| formula | symmetry | system | method | remark | calculated band gap Eg [eV] | measured |
|---|---|---|---|---|---|---|
| rutile SnO2 | P42/mnm | -3% biaxial strain in the (110) plane | RS-DDH | - | 4.0 | SnO2 (P42/mnm): band gap = 3.6 eV (n-type) |
| Ti2SSeTe2 | P3m1 | - | N12-SX | - | 0.0 | - |
| WSi₅C₆ | P3m1 | - | LDA (VWN) | - | 0.0 | - |
| Mo₂IrSi₃ | P4/mmm | - | HSE03 | - | 0.0 | - |
| SnSiO3 | R-3 | on the lattice of ZnSiO3 | DFT-HSE06 | doubtful: a control may not isolate what it is meant to, or may not be quite as described | 1.4 | - |
| MgLaCuP₂ | P3m1 | - | r2SCANh+SOC | - | 1.2 | - |
| CsICl2 | P63/mmc | on the lattice of RbICl2 | DFT-r2SCAN | - | 2.7 | - |
| CaAl₂Bi₂ | R3̄m | - | DFT-HSE06 | - | 0.0 | - |
| cubic diamond (C) | - | +1.5% biaxial strain in the (110) plane | DFT-HSE06 | - | 5.2 | unstrained C (diamond, Fd-3m): band gap = 5.47 eV (300 K) |
| MgGeS2 | P63mc | on the lattice of MgSnS2 | DFT-HSE06 | - | 2.1 | - |
| Au₅Se | P6̄2m | - | DFT-HSE06 | - | 0.0 | - |
| ordered Ba₁.₅Sr₀.₅PbS₄ | C2 | - | DFT-PBEsol | - | 1.5 | - |
| BaMgPH | P63mc | -1% biaxial strain in the (0001) plane | PBEsol+D3(BJ)+SOC | - | 1.1 | - |
| rhombohedral Bi₂Se₃ | R3̄m | -4.5% uniaxial strain along [0001] | LDA (VWN) | - | 0.0 | unstrained Bi2Se3 (tetradymite type, R-3m): band gap = 0.28 eV |
| LiAuH2 | R-3m | - | DFT-HSE06 | - | 1.0 | - |
| Y₃Ru₂Cd | P4/mmm | - | DFT-HSE06 | - | 0.0 | - |
| ScRhPtAu | Pmmm | - | HSEsol | - | 0.0 | - |
| ordered SnSe₀.₂₅Te₁.₇₅ | Cm | - | r2SCAN+rVV10 | - | 0.0 | - |
| CsCl₂ | C2/m | on the lattice of CsBr2 | DFT-HSE06 | - | 3.8 | - |
| In₆PAs₄Sb | P3m1 | - | PBEsol+D3(BJ) | - | 0.0 | - |
| scheelite-type YVO₄ | - | -3% biaxial strain in the (100) plane, other dimensions held | DFT-HSE06 | - | 4.4 | unstrained YVO4 (I41/amd): optical gap = 4.0 eV (absorption edge, approximate) |
| hawleyite (CdS) | - | - | AM05 | - | 1.1 | band gap = 2.42 eV (sphalerite, 298 K) |
| Ba₃Zr₂PbO₉ | P3̄m1 | -1.5% biaxial strain in the (0001) plane | B1WC | - | 4.5 | - |
| BaPdSnSi₂ | I4mm | +4.5% shear strain between [001] and [110] | DFT-HSE06 | - | 0.0 | - |
| Mg2Nb2Zr | I4/mmm | on the lattice of Mg2Hf2Zr | DFT-HSE06 | - | 0.0 | - |
| tetragonal CHN | - | at 4.5 GPa | DD-RSH-CAM | - | 9.9 | - |
| tetragonal BaO₂ | I4/mmm | -0.75% uniaxial strain along [001] | DFT-HSE06 | - | 3.7 | - |
| ordered Zn₂Se₀.₅S₀.₅Po | I4̄ | - | DFT-PBEsol | - | 0.4 | - |
| MoNi₂Al | P4/mmm | - | LDA (VWN)+SOC | - | 0.0 | - |
| ordered RuGe₀.₂₅Si₀.₇₅ | R3 | at 4 GPa | HISS | - | 0.9 | - |
| Na₂AgAsTe₄ | I4̄ | - | DFT-PBEsol | - | 0.2 | - |
| 1T-HfS2 | P-3m1 | +3% shear strain between [1-100] and [11-20] | HSE06+D3(BJ) | - | 1.8 | HfS2 (P-3m1): band gap = 1.96 eV (n-type) |